First-principles data

Within DFT-r2SCAN, a (001) slab of Ba5SrMg4 in P4/mmm (Ba-terminated, with Mg beneath) is found to have a WF of 2.42 eV.